ReBi2TlO8 (space group #12) by r2SCAN → energy of formation -1.37 eV per atom
BOCl (space group #14) by r2SCAN+D4 → density 2.56 g/cm³